DFT results

Compound & Space group & Theory & Refractive index n at 42° from [100] (λ = 589 nm) & Index of refraction at 21° to the b-axis for a wavelength of 589 nm & RI at 589 nm (34° from the c axis) \\
\hline
C26H34I2N6Ni & P-1, No. 2 & r2SCAN+rVV10 shifted to the HSE06 gap & 1.68 & 1.83 & 1.89 \\